Computed values

formula & space group & system & functional & result \\
\hline
SrLiN & P4$_{2}$/mmc & - & r2SCAN+rVV10 & electron effective mass 0.28 m0 \\
LaAg2In & Fm-3m & - & PBEsol, harmonic & lowest Γ-point optical phonon frequency (PBEsol, negative if imaginary) 81 1/cm; ω$_{max}$(Γ) (PBEsol, no NAC) 135 1/cm; lowest phonon frequency at cell-doubling q-points (PBEsol, negative if imaginary) -16 1/cm; largest imaginary phonon frequency from PBEsol (shown as negative, 0 if none) -16 1/cm; PBEsol highest phonon frequency ω$_{max}$ 145 1/cm \\
ScSr$_{3}$SbSe$_{3}$ & P4/mmm & - & r2SCAN+rVV10 with independent particles and HSE06's gap, at long wavelengths & static birefringence Δn (IPA) 0.854; n(0) (IPA) 3.15 \\
CsSrBi6 & R-3m & - & r2SCAN & ρ 7.95 g/cm3; cohesive energy of the solid 2.32 eV per atom; DOS(E$_{F}$) 0.629 per eV per atom \\
AlPt$_{4}$Li$_{3}$ & P$\bar{6}$m2 & - & r2SCAN & formation enthalpy -0.67 eV per atom \\
Al$_{4}$Sc$_{5}$Ca & P4/mmm & element: Ca & PET-MAD, harmonic (on a structure that the potential relaxed and DFT didn't) & lowest zone-center optical phonon frequency (MLIP, imaginary shown as negative) 71 1/cm; ω$_{max}$(Γ) (MLIP, no LO-TO splitting) 294 1/cm; lowest phonon frequency at cell-doubling wavevectors from a machine-learning potential (negative if imaginary) 31 1/cm; largest imaginary phonon frequency from a machine-learning potential (given as negative, 0 if none) 0 1/cm; upper limit of the phonon spectrum predicted by an ML potential 327 1/cm; average vibrational frequency calculated with a machine-learned force field 195 1/cm \\
thallium oxychloride (TlOCl) & Pmmn & - & r2SCAN & hole effective mass in the heaviest direction 21.32 m0; energy separation to the next band at the valence band maximum 0.00 eV; minimum energy separation to the next conduction band for states near the CBM 2.33 eV; smallest energy separation to the next band among states near the valence band maximum 0.00 eV; abs(E$_{c}$↑ − E$_{c}$↓) 0.00 eV; magnitude of the exchange splitting of the valence band edge 0.00 eV \\
IrU$_{3}$ & C2 & - & r2SCAN & volume 21.0 Å³/atom \\